Simulation summary

* LiPr2SbO6 [P21/c], (101) surface: r2SCAN surface energy σ 1.15 J m⁻²
* CsSc₂SbTe₂(01-11) surface [P-3m1]: r2SCAN (remark: perhaps lowered by a distortion) surface energy σ 0.42 J m⁻²
* Ca₆IrCu₅As₆(11-22) surface [P-62m]: r2SCAN surface energy σ 0.95 J m⁻²
* Ba₅SrMg₂Si₄O₁₆(0001) surface [P3m1], alternate slab termination: r2SCAN (remark: may be polar) surface energy σ 1.90 J m⁻²
* BaMg₂Bi₂(11-20) surface [P-3m1]: r2SCAN+rVV10 surface energy σ 0.64 J m⁻²
* Mg₄Zn₃O₇(21-30) surface [P6₃]: r2SCAN surface energy σ 1.34 J m⁻²
* Ba2O [P-3m1], (10-10) surface: r2SCAN+rVV10 surface energy σ 0.38 J m⁻²
* hafnon (HfSiO₄), (310) slab: r2SCAN+rVV10 surface energy σ 1.62 J m⁻²
* Ag₁₅Ge₂P₁₅N₃₂(110) surface [I-4]: r2SCAN (remark: may be polar) surface energy σ 1.49 J m⁻²
* LiCu₃(102) surface [Pmmn]: r2SCAN surface energy σ 1.25 J m⁻²
* Zr₃C(10-17) surface [R-3m]: r2SCAN surface energy σ 1.70 J m⁻²
* Ba₄Ge₃Bi(100) surface [Amm2]: r2SCAN+rVV10 surface energy σ 0.40 J m⁻²
* TiTaCo(110) surface [I4mm]: PBEsol surface energy σ 2.59 J m⁻²
* PbMg₈Si₇F₄₈(11-23) surface [R-3]: r2SCAN (remark: may be polar) surface energy σ 0.92 J m⁻²
* TaCoB(101) surface [Pnma]: r2SCAN surface energy σ 3.19 J m⁻²
* ZnIn₂GeN₄(100) surface [I-42m]: r2SCAN surface energy σ 2.01 J m⁻²
* ReAlSi(110) surface [P4/nmm]: r2SCAN surface energy σ 2.39 J m⁻²
* Sc4AlN3 [P63/mmc], (0001) surface: r2SCAN surface energy σ 1.89 J m⁻²
* ζ′-Ag₂Ga(10-11) surface: r2SCAN surface energy σ 0.84 J m⁻²
* HfGe₈Si₃Se₂₄(100) surface [P1]: r2SCAN+rVV10 surface energy σ 0.50 J m⁻²
* WSi₂(131) surface [Cccm]: r2SCAN surface energy σ 2.35 J m⁻²
* Sb₂TeSe₂(0001) surface [R-3m]: r2SCAN+rVV10 surface energy σ 0.16 J m⁻²
* AlHfF₇(021) surface [Pnma]: r2SCAN (remark: perhaps lowered by a distortion) surface energy σ 0.75 J m⁻²
* HfTi₂B₆(01-12) surface [R-3m]: r2SCAN surface energy σ 3.22 J m⁻²